Computed values

We ran r2SCAN meta-GGA on an O atom (bonded to 2 Ga and 1 Zn at 1.82 to 1.93 Å) in amorphous Ga-Zn oxide (Ga:Zn = 1:1) (defect-free, quenched sample 5) (remark: such values missed their lab check; a learned potential made the glass; the sign means little, as η is near 1) and found that its ¹⁷O quadrupole coupling C_Q (eQV_zz/h) is 4.75 MHz and its quadrupolar asymmetry parameter ηQ is 0.95.
When the V_Si-P_Si complex in 4H-SiC (hk configuration on Si sites, total magnetic moment 1 μ_B for q = -2 and 0 μ_B for q = -3) is calculated with HSE06 hybrid DFT, the (-2/-3) triple acceptor level above the valence band is 2.72 eV and the (-2/-3) triple acceptor level below the conduction band is 0.42 eV.